With PET-MAD-S 1.6 (machine-learned potential), we obtain for SnC (tin carbide) (space group R-3m) a V/N of 16.5 Å³/atom. With DFT-LDA, we obtain for ordered AgCl0.5I0.5 (space group P3m1) (+0.5% [11-20] uniaxial strain) a V/N of 28.3 Å³/atom. With HSE06 hybrid DFT, we obtain for H4CdO2F2 (space group C2/m) a calculated lowest direct bandgap of 5.793 eV. With PBEsol+DMFT, we obtain for Al4NiCoRu2 (space group P4mm) a max. long-lived d moment (PM state) of 0.175 μ_B, a largest unscreened (instantaneous) d-shell local moment of 1.369 μ_B and a quasiparticle mass enhancement factor m*/m_b of 1.222. With r2SCAN meta-GGA, we obtain for Sn5C3Si2 (space group Imm2) a ρ of 5.540 g/cm^3, a mean nearest-neighbor separation of 2.248 Å, a lattice parameter along the a axis of 3.488 Å, a cell length b of 4.091 Å, a unit cell dimension c of 28.82 Å and an average distance from the C site to its 4 nearest neighbors of 2.159 Å. With DFT (PBEsol), we obtain for ordered Hf0.5Zr0.5Fe2 (space group P-3m1) a bulk modulus B of 169 GPa. Calculations on L10 NiCo (Cmmm starting structure) with MEAM (force field) yield an energy per atom referenced to the P4/mmm structure of 0.00 meV per atom. Calculations on cubic germanium monotelluride (at a pressure of 8 GPa) with TASK yield a calculated bandgap energy of 0.00 eV. As measured, GeTe (amorphous) at ambient pressure has an optical gap of 0.5 eV (300 K, photon energy where absorption coefficient is 100 cm-1, optical absorption). With rVV10, we obtain for C12H12N2Te2 (space group P-1) (at a pressure of 2 GPa) a calculated bandgap energy of 0.98 eV. With vdW-DF2, we obtain for TlCdCrBr6 (space group P312) a magnetic moment per atom of 0.33 μ_B/atom. With r2SCAN meta-GGA, we obtain for ordered TaW0.8Mo0.2 (space group P4/mmm) (ε = +3% along [110], all other strain components zero) a calculated bandgap energy of 0.00 eV. Calculations on GaBSbAs (space group Pmm2) with v2-sregTM yield a D(E) averaged from about 0.2 eV below to about 0.2 eV above E_F of 0.036 states/eV per atom.